First-principles data

- Al2PAs in P4/mmm, No. 123: GFN1-xTB (tight binding) bulk modulus B 89 GPa
- AuZn2Ga in P4/mmm, No. 123, (110) surface, 12.3 Å slab: HSE06 calculated energy gap 0.00 eV